DFT results

r2SCAN+rVV10 run on K2AgCaCl5 (Cmc21) finished: Ag–Cl nearest-neighbor distance = 2.47 Å, Ca–Cl nearest-neighbor distance = 2.71 Å, K–Cl nearest-neighbor distance = 3.06 Å
r²SCAN run on KCN (R3m) finished: ⟨V_Bader⟩(K) = 20.9 Å3, ⟨V_Bader⟩(C) = 15.9 Å3, ⟨V_Bader⟩(N) = 21.1 Å3
r²SCAN run on Zn4Al (I4/m) finished: principal component of the electric field gradient at the zinc site = -0.48 ×10²¹ V/m², asymmetry parameter η of the Zn EFG tensor = 0.99, magnitude of e²qQ/h at the Zn site = 1.42 MHz, maximum zinc nuclear quadrupole resonance (NQR) frequency = 0.376 MHz, principal component of the electric field gradient at the aluminum site = 0.05 ×10²¹ V/m², asymmetry parameter η of the Al EFG tensor = 0.01
r²SCAN run on WMo2MnB4 (Amm2) finished: volume per atom = 10.0 A^3/atom